{"compound": "MnRh5Zn6", "space_group": "Immm, no. 71", "method": "r2SCAN meta-GGA", "modulus of rigidity [GPa]": 75.4, "Young's modulus (Y) [GPa]": 198, "Poisson ratio": 0.31, "ρ_calc [g/cm3]": 9.89, "bulk modulus [GPa]": 175, "universal anisotropy": 1.2}
{"compound": "Cu3Au-type MnPd3", "method": "r2SCAN meta-GGA", "modulus of rigidity [GPa]": 56.4, "Young's modulus (Y) [GPa]": 152, "Poisson ratio": 0.34, "ρ_calc [g/cm3]": 10.5, "bulk modulus [GPa]": 162, "universal anisotropy": 1.3}
{"compound": "Rb2CaCeO4", "space_group": "P2/m, no. 10", "method": "r2SCAN meta-GGA", "modulus of rigidity [GPa]": 41.4, "Young's modulus (Y) [GPa]": 105, "Poisson ratio": 0.27, "ρ_calc [g/cm3]": 4.88, "bulk modulus [GPa]": 74.8, "universal anisotropy": 0.49}
{"compound": "C20H30Cl2O2P2Pt", "space_group": "P-1", "method": "r²SCAN+rVV10", "modulus of rigidity [GPa]": 5.2, "Young's modulus (Y) [GPa]": 13.4, "Poisson ratio": 0.29, "ρ_calc [g/cm3]": 1.94, "bulk modulus [GPa]": 9.9, "universal anisotropy": 3.0}
{"compound": "YMg3Pd4", "space_group": "P4/mmm, no. 123", "method": "r2SCAN meta-GGA", "modulus of rigidity [GPa]": 34.2, "Young's modulus (Y) [GPa]": 92.0, "Poisson ratio": 0.35, "ρ_calc [g/cm3]": 7.05, "bulk modulus [GPa]": 99.0, "universal anisotropy": 1.3}
{"compound": "TiAu", "space_group": "P4/mmm, no. 123", "method": "r2SCAN meta-GGA", "modulus of rigidity [GPa]": 57.9, "Young's modulus (Y) [GPa]": 154, "Poisson ratio": 0.33, "ρ_calc [g/cm3]": 12, "bulk modulus [GPa]": 150, "universal anisotropy": 0.88}
{"compound": "strontium orthotellurate", "space_group": "R-3, no. 148", "method": "r2SCAN meta-GGA", "modulus of rigidity [GPa]": 41.4, "Young's modulus (Y) [GPa]": 110, "Poisson ratio": 0.33, "ρ_calc [g/cm3]": 5.39, "bulk modulus [GPa]": 105, "universal anisotropy": 1.9}
{"compound": "SrZnSnSe4", "space_group": "Ama2, no. 40", "lab value": "SrZnSnSe4 (orthorhombic): density 5.009 g/cm³ (X-ray density)", "method": "r²SCAN+rVV10", "modulus of rigidity [GPa]": 19.9, "Young's modulus (Y) [GPa]": 50.5, "Poisson ratio": 0.27, "ρ_calc [g/cm3]": 4.99, "bulk modulus [GPa]": 36.2, "universal anisotropy": 0.41}